Calculated properties

r2SCAN+rVV10 run on ordered Ga₀.₂₅Al₀.₇₅ (Pm-3m), (221) face finished: surface energy = 1.02 J m-2
r2SCAN meta-GGA run on ZnIn₂SnP₄ (I-42m), (110) face finished: surface energy = 0.76 J m-2
r2SCAN meta-GGA run on Ti₂Pt (I4/mmm), (102) face finished: surface energy = 2.09 J m-2
r2SCAN meta-GGA run on ScHf5Si4 (Amm2), (001) surface finished: surface energy = 2.18 J m-2
r2SCAN meta-GGA run on IrAl3 (P63/mmc), (0001) surface finished: surface energy = 1.52 J m-2
r2SCAN meta-GGA run on Zr₂AlN MAX phase, (10-10) face finished: surface energy = 1.61 J m-2
r2SCAN meta-GGA run on K2NaInF6 (Fm-3m), (100) surface finished: surface energy = 0.40 J m-2
r2SCAN+rVV10 run on HgInPSe (R3m), (01-15) face (remark: may be polar) finished: surface energy = 0.70 J m-2
r2SCAN meta-GGA run on Ta₂Ga (I4/mcm), (312) face finished: surface energy = 2.64 J m-2
r2SCAN+rVV10 run on NaAsS2 (P21/c), (110) surface finished: surface energy = 0.28 J m-2
r2SCAN meta-GGA run on Fe6ZnInN2 (R-3m), (11-23) surface finished: surface energy = 1.49 J m-2
r2SCAN meta-GGA run on Al₂SeO₆ (Pnnm), (101) face finished: surface energy = 1.02 J m-2
r2SCAN meta-GGA run on Li₆Mg (R-3), (14-50) face (remark: perhaps lowered by a distortion) finished: surface energy = 0.53 J m-2
r2SCAN meta-GGA run on VO (Pmmn), (101) surface finished: surface energy = 1.40 J m-2
r2SCAN+rVV10 run on Cu₂ZnSnTe₂Se₂ (P1), (110) face finished: surface energy = 0.56 J m-2
r2SCAN meta-GGA run on ordered Mg₀.₂Zn₀.₈S (I-4), (310) face finished: surface energy = 0.69 J m-2
r2SCAN+rVV10 run on Ag₂HgSnTe₄ (I-42m), (101) face (remark: perhaps lowered by a distortion) finished: surface energy = 0.36 J m-2
r2SCAN+rVV10 run on SrZnSnSe₄ (Ama2), (110) face finished: surface energy = 0.40 J m-2
r2SCAN meta-GGA run on BaPbHf2O6 (Imm2), (112) surface finished: surface energy = 1.25 J m-2
DFT (PBEsol) run on Fe4CoGe (P4/mmm), (001) surface finished: surface energy = 1.96 J m-2
r2SCAN meta-GGA run on CaRh6As4 (P-6m2), (11-21) surface finished: surface energy = 1.37 J m-2
r2SCAN+rVV10 run on kesterite Cu₂BeSnS₄, (112) face (remark: may be polar) finished: surface energy = 0.70 J m-2
r2SCAN+rVV10 run on La₂Te (I4/mmm), (101) face finished: surface energy = 0.93 J m-2
r2SCAN meta-GGA run on TiMoTc2 (Fm-3m), (111) surface finished: surface energy = 3.24 J m-2
r2SCAN meta-GGA run on Sc₃ZrN₃ (C2/m), (001) face finished: surface energy = 1.93 J m-2
r2SCAN meta-GGA run on BaGaGe (P6₃/mmc), (11-28) face finished: surface energy = 0.63 J m-2
r2SCAN+U run on KCrV2O7 (P2/c), (100) surface finished: surface energy = 0.28 J m-2
r2SCAN+rVV10 run on ZnBe2Se3 (Cmc21), (010) surface finished: surface energy = 0.60 J m-2
r2SCAN meta-GGA run on Pb₄SnS₅ (I4/mmm), (114) face finished: surface energy = 0.26 J m-2
r2SCAN meta-GGA run on CaAu₂Zn₃ (P6/mmm), (20-21) face finished: surface energy = 1.00 J m-2
r2SCAN meta-GGA run on Sc4SiN3 (P63/mmc), (10-11) surface finished: surface energy = 1.69 J m-2
r2SCAN meta-GGA run on Sr₃Cu₄Zn₄ (Immm), (100) face finished: surface energy = 0.84 J m-2